Calculations on discandium carbide (Sc₂C) (No. 164) with r2SCAN yield an average volume per atom of 18 Å3/atom.